## ZrRuCoSi2 (No. 119)
SevenNet-0 (machine-learned potential) results
remark: without LO-TO splitting
highest phonon wavenumber at q = 0 (without LO–TO splitting): 463 cm⁻¹